First-principles data

We ran DFT (r2SCAN) on chalcopyrite CuBSe2 (-3% [001] uniaxial strain) and found that its wavenumber of the lowest-lying optical phonon at the Brillouin zone centre (negative if imaginary) is 72.82 cm⁻¹, its Tr(κ_L)/3 at 300 K is 6.173 W/mK, its phonon thermal conductivity perpendicular to the c-axis at 300 K is 5.924 W/mK, its lattice thermal conductivity parallel to c (300 K) is 6.671 W/mK and its isotropic average of the lattice thermal conductivity tensor at 300 K in the absence of isotopic disorder is 6.411 W/mK.
We ran DFT (r2SCAN) on Mn2FePd (No. 25) (pressure: 4 GPa) (remark: doubtful: the cells may be in different spin or electronic states, so their differences needn't come from the stated change) and found that its wavenumber of the lowest-lying optical phonon at the Brillouin zone centre (negative if imaginary) is 86.35 cm⁻¹.